We ran r2SCAN, with faces that PET-OMat relaxed and DFT didn't on tetragonal Th3Bi (P4/nmm) and found that its formation energy of a 5 nm particle, from slabs that a learned potential alone relaxed is -0.086 eV per atom. When hexagonal CsTh2As2P (P63mc) is calculated with r2SCAN+rVV10, the calculated band gap is 1.1 eV. When monoclinic Ta2O5 (Cm) is calculated with r²SCAN, the calculated band gap is 2.9 eV. As measured, Ta2O5 (phase not stated) has a band gap of 3.9 eV. When the (001) surface of CaYNiTaO6 (P21) (against: GaAs) is calculated with r2SCAN+U (remark: from the mean of two faces 1.5 eV apart; about 1.6 eV more on a face of like energy), the semilocal ionisation energy is 5.46 eV and the semilocal electron affinity is 1.40 eV.